DFT results

Formula; Symmetry; System; Method; Remark; Result
ScNiSi3; Cmmm; r2SCAN structure, axes c < a < b; PBEsol + Boltzmann transport with a constant mean free path; "the same calculation in r2SCAN missed its lab check; a component's sign depends on the scattering that is assumed; so anisotropic that a polycrystal's value can lie far from the mean"; "ordinary weak-field Hall coefficient at 295 K (negative if electron-like) (field along a) -0.815 ×10⁻¹⁰ m³/C; ordinary weak-field Hall coefficient at 295 K (negative if electron-like) (field along b) 4.32 ×10⁻¹⁰ m³/C; ordinary weak-field Hall coefficient at 295 K (negative if electron-like) (field along c) -2.74 ×10⁻¹⁰ m³/C; ordinary weak-field Hall coefficient at 295 K (negative if electron-like) (averaged over directions) 0.255 ×10⁻¹⁰ m³/C"
PtTe2; P-3m1; r2SCAN structure; r²SCAN + Boltzmann transport with a constant relaxation time; "this method missed its lab check on Hall coefficients for a constant mean free path; without dispersion, so weakly bound layers or chains may lie too far apart"; "ordinary weak-field Hall coefficient at 295 K (negative if electron-like) (field along a) -7.34 ×10⁻¹⁰ m³/C; ordinary weak-field Hall coefficient at 295 K (negative if electron-like) (field along c) -7.57 ×10⁻¹⁰ m³/C; ordinary weak-field Hall coefficient at 295 K (negative if electron-like) (averaged over directions) -7.41 ×10⁻¹⁰ m³/C"